Calculated properties

| Formula | Symmetry | System | Method | Result |
|---|---|---|---|---|
| NiSi | Pnma | He migration by the interstitial mechanism, on the way He takes a site of Si and pushes that atom out, at the highest saddle for diffusion in three dimensions, He next to 2 Ni and 1 Si, host Si displaced off the lattice sites | r²SCAN | shortest He-Ni distance 1.77 Å; shortest He-Si distance 2.09 Å; distance of He from the nearest ideal Si site (a vacated one) 1.29 Å; length of He's hop 2.06 Å |
| Ni | Fm-3m, No. 225 | interstitial helium, FM state, most stable position, He 4-fold coordinated to Ni | RPBE | shortest He-Ni distance 1.79 Å; distance of He from the nearest ideal Ni site 1.54 Å |